[TASK on r²SCAN+rVV10 geometries] ferroelectric Pca2_1 Hf0.5Zr0.5O2(001) film sandwiched between Mo(110) electrodes under short-circuit conditions, 8-cation-plane ordered-alloy film, bcc Mo electrodes strained to the film's in-plane lattice, abrupt monodomain model, P referenced to cubic fluorite, top electrode's interfacial plane replaced by Al, polarization directed toward the top interface (remark: the same calculation in HSE06 missed its lab check): EC − EF at the interface that the polarisation points away from = 1.73 eV, electron barrier height for polarization directed toward the interface = 0.69 eV, p-type SBH (polarization away from the interface) = 3.58 eV, φBp at the interface where P points from the film into the electrode = 4.62 eV
[hybrid DFT (HSE06)] O vacancy with added H and F near the interface of amorphous Al2O3 on amorphous SiO2, depth in a-Al2O3 = 1.2 Å, relative to interface 1 (remark: one site in one model): spin-only total magnetic moment of the supercell, charge state +2 = 0.00 Bohr magnetons
[r²SCAN+rVV10] wurtzite AlN co-doped with Zn (16.7% of cation sites) and Hf (16.7% of cation sites), (0001) film, +3% biaxial strain, Al32Zn8Hf8N48 SQS cell, homogeneous polarization switching via the h-BN-like structure (remark: this method missed its lab check; real films switch at far lower fields): Ec,int from the path's maximum slope, forward direction = 16.3 MV/cm, backward-switching intrinsic Ec, from the steepest gradient of the energy–polarization path = 15.7 MV/cm
[DD-PBE0 on HSE06 geometries] monoclinic hafnium dioxide (P21/c), Zr_Hf–W_Hf pair, charge +1, spin 1/2, about C1 symmetry, nucleus: Hf with 7 O at 2.04 to 2.28 Å, 3.41 Å from the atom with the most spin: net spin within the atom's Voronoi cell = 0.006 electrons
[DFT (r2SCAN)] C (Fd-3m), Sn on C's site next to interstitial H, net spin 0 μB at charge +1 and 1 μB at charge 0 (remark: the pair isn't bound at some charges; this method missed its lab check): charge-state transition level (+/0) referenced to the VBM = 2.20 eV, charge-state transition level (+/0) under the CBM = 2.16 eV
[rev-vdW-DF2] AlCl on RuAl(110) with mixed Al/Ru termination, 1.01 nm² of surface per periodic cell (remark: not checked against measurements; lies above a mixture of thinner and denser layers in rev-vdW-DF2): ΔE_ads per adsorbate (mean, 2.0 nm^-2, negative = exothermic) = -3.18 eV, ΔE_ads per adsorbate (mean, 3.9 nm^-2, negative = exothermic) = -3.27 eV, ΔE_ads per adsorbate (mean, 5.9 nm^-2, negative = exothermic) = -3.37 eV
[B2GP-PLYP-D3(BJ)//ωB97X-D3(BJ)] gas-phase dissociative ionization e⁻ + HfCl2(NMe2)2 → HfCl2(NMe2) + NMe2⁺ (rearranged) + 2 e⁻ (remark: not checked against measurements): thermodynamic energy threshold E_thr at 0 K = 9.98 eV
[DFT (r2SCAN)] amorphous In-Ga oxide (In:Ga = 1:2), O atom (bonded to 1 In and 2 Ga; 3.50 Å from the defect) at interstitial H (charge +1; as a hydroxyl; nearest metals Ga at 2.5 Å, In at 2.9 Å, In at 2.9 Å, Ga at 3.0 Å and Ga at 3.2 Å) (remark: such values missed their lab check; a learned potential made the glass; the structure isn't a minimum in HSE06): ¹⁷O quadrupole coupling C_Q (eQV_zz/h) = 4.85 MHz, electric-field-gradient (EFG) asymmetry η = 0.74